Calculated properties

One P atom captured by the Nb monovacancy in tetragonal Al3Nb [I4/mmm] (vacancy creation plus P insertion beside 8 Al, PH3 dissociating to supply P and give off H2, removed Nb at the pure element's chemical potential) was studied in r2SCAN+rVV10 on rescaled r2SCAN geometries (remark: not checked against measurements), where its solution energy (without zero-point energy) equals 3.07 eV and its solution energy (with zero-point energy from r2SCAN) equals 2.88 eV.
Within rev-vdW-DF2, the reaction MoCp2Cl2(g) + 2 CH3CH(CH3)OH(g) → Mo(s) + 2 CpH(g) + 2 CH3C(CH3)O(g) + 2 HCl(g) (remark: this method missed its lab check, putting depositions too far uphill) is found to have an electronic reaction energy of 2.67 eV, a reaction free energy with each gas at 1 bar (200 °C) of -0.19 eV, a reaction free energy with each gas at 1 bar (300 °C) of -0.70 eV and a reaction free energy with each gas at 1 bar (400 °C) of -1.20 eV.
An O atom (bonded to 4 Zn; 3.20 Å from the defect) at interstitial H (charge +1; as a hydroxyl; nearest metals Zn at 2.4 Å, Ga at 2.4 Å, Zn at 2.5 Å, Zn at 2.7 Å and Ga at 2.9 Å) in amorphous ternary oxide containing gallium and zinc in a mole ratio of 1 to 2 was studied in r2SCAN meta-GGA (remark: not checked against measurements; a learned potential made the glass; without the cell's charged background, about 0.2 eV higher per unit of positive charge; with the core hole its sign may differ), where its initial-state O 1s binding-energy shift (relative to its element's mean in the defect-free film) equals 0.14 eV and its initial-state O 1s binding-energy shift (relative to the same atom without the defect) equals -0.10 eV.
A C atom (in C2H5N; bonded to 3 H and N) of reacted SiMe2(NMe2)2 (split into C4H12NSi (on Ta), C2H5N (on Ta) and H (on Ta)) on clean Ta(110) (at a coverage of 0.81/nm²) was studied in r2SCAN ΔSCF on r2SCAN+rVV10 geometries (remark: not checked against measurements; other products may be lower), where its core-level C 1s binding-energy shift (relative to C bonded to 3 H and N in gaseous SiMe2(NMe2)2, after adding the adsorbate-free surface's work function) equals -0.58 eV, its initial-state part of the C 1s shift (relative to C bonded to 3 H and N in gaseous SiMe2(NMe2)2, after adding the adsorbate-free surface's work function) equals 1.81 eV and its final-state (screening) part of the C 1s shift (relative to C bonded to 3 H and N in gaseous SiMe2(NMe2)2, after adding the adsorbate-free surface's work function) equals -2.39 eV.
the uptake of one H2O molecule by [TiO(H3SiO4)2(H2O)2](aq) yielding [Ti(H3SiO4)2(OH)3(H2O)]⁻(aq) plus H⁺(aq) (ligand, in any protonation state: silicate) was studied in PBE0-D3(BJ)/SMD//B3LYP-D4 with 12 explicit outer waters (remark: the same calculation in ωB97M-V/SMD missed its lab check; the method's mean absolute error on like measurements is 2.2 log units), where its pKa at 25 °C equals 8.9.
the reaction Si2Cl6* → 2 SiCl3* on Si-terminated IrSi(011) (axes b < a < c) precovered with 5.1 F per nm² (1.57 nm² cell) was studied in RPBE//rev-vdW-DF2 (remark: only an estimate, as no saddle converged; the clean surface's value is doubtful), where its energy of the transition state less that on the clean surface, both relative to the gas equals 2.12 eV.
Co at the Sc site of the Σ11 (113) symmetric tilt grain boundary about [1-10] in L1₂ Al3Sc (number of solute atoms per unit GB area = 1.81 nm⁻²) was studied in r2SCAN + Landauer transport (remark: this method missed its lab check on pure metals' clean boundaries; the functionals differ widely on the added resistance; what a magnetic solute adds depends strongly on the functional; the functionals differ on the solute's moment; may not be converged), where its specific resistance added to the clean boundary's equals -0.070 fΩ m², its specific resistance equals 1.67 fΩ m², its mean electron reflection probability equals 48.9 % and its Landauer conductance per area equals 0.2925 ×10¹⁵ S/m².
Within ωB97M-V//r2SCAN+rVV10, the ligand transfer F* + Si(CH3)4 → CH3* + SiF(CH3)3, which hands CH3 to a top Ga atom (originally bonded to 5 F) on amorphous GaF3 (1.39 nm² cell) (remark: r2SCAN+rVV10 missed its lab check on barriers; one site of one small amorphous model; the product has a lower form) is found to have an overall barrier (largest rise from any state to a later one, desorption included) of 1.37 eV.
The band of the Si-Si stretch of SiH3 bonded to Si (mixed with the motion of the slab's own bonds; 2 modes per cell) at the reacting site after the step Si2H6(g) → SiH3* + SiH3* (at the two atoms of one dimer (bare Si and bare Si)) on otherwise H-covered Si0.75Ge0.25(001)-2×1 (2.4 nm² cell) was studied in rev-vdW-DF2 (remark: not checked against measurements; the product may have lower forms), where its infrared intensity (per cell, field normal to the surface) equals 0.0 km/mol.
The titanium–oxygen complex (TiSi–OC) in 4H-SiC (4H polytype, charge +1, spin 1/2, on the hexagonal site of C and the quasi-cubic site of Si, about Cs symmetry, nucleus: Si with 4 C at 1.85 to 1.91 Å, 3.23 Å from the atom with the most spin, mean of 2 alike) was studied in HSE06 hybrid DFT (remark: the isotropic part lacks core polarization), where its isotropic ²⁹Si hyperfine coupling a equals -12.3 MHz and its axial ²⁹Si hyperfine coupling b (A∥ = a + 2b) equals -0.69 MHz.
Within r2SCAN+rVV10, the reaction Si-O + HBr → Si-Br + H-O of one molecule with one Si-O bond in HfSiO4 in the amorphous state (at the top of the reaction barrier for one typical 1.62 Å bond, first shell of attacked Si: 4 O, of departing O: 2 Si, starting angle at O 138°) (remark: a learned potential made the glass) is found to have a distance from the attacked Si to the leaving O of 1.82 Å, a distance from the attacked Si to the molecule's Br of 2.68 Å, a distance from the molecule's Br to the transferred H of 1.93 Å and a distance from the leaving O to the transferred H of 1.04 Å.
Ti diffusion along the coincidence-site-lattice interface between Cu(111) and Ta-terminated WC-structured TaN(0001) (periodic interface cell with 4:3 surface cells, 30° between the lattices, TaN strain -0.6% × -0.6%) was studied in DFT (PBEsol) (remark: the same calculation in r2SCAN missed its lab check; an idealized interface), where its activation energy including any defect formation (along [-101]) equals 1.30 eV, its activation energy including any defect formation (along [1-21]) equals 1.30 eV, its activation energy in the easiest direction minus the bulk's equals -0.67 eV and its activation energy in the easiest direction minus the bulk's, plus the segregation energy equals -0.92 eV.
The vacancy–carbon complex (VO–CO) in m-HfO2 (O sites with 4 Hf ligands, mean bond length 2.20 Å, and 3 Hf ligands, mean bond length 2.08 Å, net spin moment 1 μB when the charge is +1 and 0 μB when it is 0) was studied in r2SCAN meta-GGA (remark: one charge is never the lowest (negative U); this method missed its lab check), where its transition level above valence band (+1/0) equals 1.61 eV and its transition level below conduction band (+1/0) equals 2.98 eV.
He interstitial at the (111) coherent twin boundary in cubic Pt [Fm-3m] was studied in r2SCAN meta-GGA (remark: not checked against measurements), where its segregation energy (on the lowest site in the fault, negative if bound) equals -0.630 eV.
Within ωB97M-V//ωB97X-D3(BJ), the product complex of the gas-phase ligand exchange CoCl2 + AlH(CH3)2 → CoHCl + Al(CH3)2Cl (quartet) (remark: not checked against measurements) is found to have an enthalpy at 298 K relative to the separated reactants of -163.1 kJ/mol.
an isolated Zr adatom on the clean (001) surface of tetragonal β-Mo2N-type W2N was studied in RPBE (remark: the same calculation in r2SCAN+rVV10 missed its lab check on metal adatoms; the surface is metastable, as it has a lower form), where its adsorption energy from the free atom (negative if bound) equals -5.398 eV.